When Ge2SeTe (Cm) is calculated with PBEsol, the unit cell dimension a is 7.163 Å, the lattice constant b is 4.044 Å, the cell length c is 6.971 Å and the conventional unit cell angle β is 109.1 degrees.

We ran PBE+D3(BJ) on a neutral vacant I site (Va_I) in NaAg2Br2I (P3m1, #156) (24-atom simulation cell) (remark: doubtful: the moment doesn't fit the electron count, so bands are partly filled on this k-mesh) and found that its total magnetic moment per cell is 0.555 μ_B and its maximum spin magnetic moment on a single atom is 0.124 μ_B.

When the ordered W0.5Mo0.5 (010) surface (Cmme, #67) (6.7 Å thick) is calculated with PBEsol, the average DOS within approximately ±0.2 eV of the Fermi level is 0.835 states/eV per atom.

We ran revPBE on CoNiIn2 (P4/mmm, #123) and found that its average DOS within approximately ±0.4 eV of the Fermi level is 0.581 states/eV per atom, its spin polarization around the Fermi energy is -13.87 % and its maximum spin magnetic moment on a single atom is 0.747 μ_B.

When the B1 CaTe (110) surface (4.5 Å thick) is calculated with HSE06, the valence band maximum below the vacuum level is 5.2 eV.

We ran SCAN on W at the Nb position (W_Nb) in ferroelectric LiNbO3 (1 in every 8 substituted) (remark: doubtful: it includes the strain energy of another functional's geometry) and found that its energy of substitution is 2.7 eV.

When In at the Cd position (In_Cd) in CdAl2S4 (I41/amd, #141) (1 in every 4 substituted) is calculated with PBEsol (remark: doubtful), the total magnetic moment per cell is 0.438 μ_B and the maximum spin magnetic moment on a single atom is 0.104 μ_B.

We ran PBEsol on a neutral vacant B site (Va_B) in Ti4BNS2 (P-3m1, #164) (32-atom cell, μ_i = μ_i(pure element)) and found that its defect formation enthalpy ΔH_f is 1.8 eV.

We ran LDA on ordered Mg0.25Cd0.25Hg0.25Zn0.25S (P3, #143) (remark: doubtful: it includes the strain energy of another functional's geometry) and found that its ΔE_f is -0.8 eV atom⁻¹.

We ran PET-OMat-S (machine-learned potential) on ordered Ta0.5Nb0.5P2 (Cm, #8) and found that its G_VRH is 89.27 GPa, its Young's modulus (Voigt–Reuss–Hill average) is 220.6 GPa, its Poisson's ratio (Hill) is 0.235, its longitudinal sound velocity v_l (polycrystalline) is 6.164 km/s, its shear sound speed (polycrystalline) is 3.626 km/s and its θ_D^el is 472.7 K.

When the (11-20) surface of PtAgCu3 (R3m) (5.5 Å film) is calculated with PBE, the average DOS within approximately ±0.2 eV of the Fermi level is 0.437 states/eV per atom.

We ran MACE-MPA-0 (machine-learned potential) on TiMn2B6 (R-3m, #166) and found that its mean atomic volume is 8 Å3/atom.

We ran r2SCAN on the Ni2InSb (100) surface (Pmn21, #31) (7.6 Å thick) and found that its work function is 4.6 eV.

We ran PBE on the (010) surface of PtNiSi2 (Pmc21) (17.6 Å film) and found that its mean nearest-neighbour (NN) spacing is 2.338 Å, its slab thickness d between the centres of the outermost atoms is 16.26 Å and its minimum interatomic distance is 2.287 Å.

When Hf3SiO8 (P-43m) is calculated with PBE, the calculated E_g is 4.4 eV.

In the lab, PbZr0.5Ti0.5O3 (alloy) shows a shear modulus of 30 GPa (ceramic, sample possibly porous). We ran PBE on ordered PbZr0.5Ti0.5O3 (Amm2, #38) and found that its G_VRH is 22.53 GPa, its Young's modulus (Voigt–Reuss–Hill average) is 60.33 GPa, its Poisson's ratio (Hill) is 0.339 and its longitudinal sound velocity v_l (polycrystalline) is 3.509 km/s.